First-principles data

PBEsol predicts that In2GaP3 (#115) has a directional harmonic mean hole mass ⟨1/m_h*⟩⁻¹ of 0.145 m0.

rVV10 predicts that SnReS4 (#156) has an atomic volume of 21.0 A^3/atom.

r²SCAN gives Ru2CoNiSi4 (Cmmm) a unit cell dimension a of 5.730 angstrom, a unit-cell parameter b of 8.084 angstrom, a lattice parameter c of 4.041 angstrom, a ρ_calc of 7.667 g/cm3, a mean distance to the closest neighbouring atom of 2.462 angstrom and a shortest Ni–neighbor distance in the first coordination shell of 2.459 angstrom.

r²SCAN predicts that Ti3SbO2 (#164) has an electronic DOS in a window of about ±0.2 eV centered on the Fermi energy of 0.795 states/eV per atom.